Computed values

Task: estimate the scalar-relativistic r2SCAN result for a neutral Mg atom interacting with a neutral Se atom in vacuum (for the lowest-energy unrestricted determinant found).
Answer: net number of unpaired spins (0.5 Å apart) 0.00, net number of unpaired spins (0.6 Å apart) 0.00, net number of unpaired spins (0.7 Å apart) 0.00, net number of unpaired spins (0.8 Å apart) 0.00, net number of unpaired spins (0.9 Å apart) 0.00 and net number of unpaired spins (1 Å apart) 0.00

Task: estimate the ωB97X-D3(BJ) result for the reactant complex of the gas-phase reaction Hf(CH3O)3Cp + Si(OH)(CH3)(OSiH3)2 → Hf(OSi(CH3)(OSiH3)2)(CH3O)3 + CpH (singlet; second reactant: a molecular model of a silanol beside a methyl; surface modeled: a low-k organosilicate).
Answer: Hf-C distance (bond that the reaction breaks) 2.51 Å, Hf-C Mayer bond order (bond that the reaction breaks) 1.67, H-O distance (bond that the reaction breaks) 0.98 Å, H-O Mayer bond order (bond that the reaction breaks) 0.83, Hf-O distance (bond that the reaction forms) 2.35 Å and Hf-O Mayer bond order (bond that the reaction forms) 0.38

Task: estimate the PBEsol result for interstitial F at the Σ3 (111)[1-10] symmetric tilt grain boundary in CsCl-type RuAl (1.62 solute atoms per nm²) (remark: not checked against measurements).
Answer: segregation energy from the same sort of site in bulk RuAl (negative if bound) (most stable site) -2.63 eV

Task: estimate the r2SCAN+rVV10 result for SiH2I2 adsorbed on TiN(111) whose next N layer is made up entirely of O, with one H per three O, attached to O (adsorbed without dissociation, 1.08/nm²) (remark: an idealized termination).
Answer: shortest hydrogen bond (O-H···I, from the surface's H to the acceptor) 2.73 Å, largest change in I-Si bond length on adsorption 0.011 Å and largest change in Si-H bond length on adsorption 0.002 Å

Task: estimate the ωB97M-V//r2SCAN+rVV10 result for the ligand transfer O* + TiF4 → O-TiF3* + F*, which hands F to a top Si atom (originally bonded to 4 O) on amorphous SiO2 with 1.4 free OH per nm² (1.45 nm² cell) (remark: not checked against measurements; a higher saddle may lie on the way; one patch of a glass that a learned potential made; the barrier may be largely the molecule's release from another site; the site is in a strained three-membered ring; the surface is metastable, as it has a lower form).
Answer: activation barrier (from the adsorbed state) 0.69 eV, transition-state energy (relative to the separated reactants) -0.25 eV and reverse barrier 1.72 eV

Task: estimate the HSE06 on r2SCAN geometries result for an O atom (bonded to 1 In, 1 Ga and 1 Zn; 3.33 Å from the defect) at an O vacancy holding one H (charge +1; as H on metal; the missing O was bonded to 1 In, 2 Ga and 1 Zn; nearest metals Ga at 1.9 Å, Zn at 2.1 Å, In at 2.3 Å, Ga at 2.5 Å and Ga at 2.9 Å) in InGaZnO4 in the amorphous state (remark: such values missed their lab check; a learned potential made the glass).
Answer: quadrupole coupling C_Q of ¹⁷O 5.48 MHz

Q: What does r2SCAN+rVV10 give for polar orthorhombic (Pca21) ZrO2 with Mg on 6.25% of the cation sites and compensating vacancies on 3.12% of the O sites ((111) film, biaxial strain ε = 0%, one quasi-random cation arrangement in a Zr30Mg2O62 cell)?
A: The density is 5.819 g/cm³ and the effective polar phonon frequency is 266 cm-1.

Task: estimate the RPBE on rescaled r2SCAN geometries result for a free-standing 3.01 nm thick (111) film of RhAl [Pm-3m, no. 221] (35 atomic planes, top and bottom surfaces terminated by aluminum) (remark: not checked against measurements).
Answer: excess energy over the bulk crystal (0 K, surplus atoms referred to Al metal) 0.074 eV/atom and excess energy per nominal surface area (0 K, surplus atoms referred to Al metal) 1.32 J/m²